When La_Y in YNi3Zn2 (Cmmm, no. 65) (1/6 substitution) is calculated with PBEsol, the substitution energy is 0.33 eV.

When Nb_Zr in Ba2ZrTiO6 (Fm-3m, no. 225) (1/4 substitution) is calculated with MACE-MPA-0 (machine-learned potential), the substitution energy is 1.57 eV.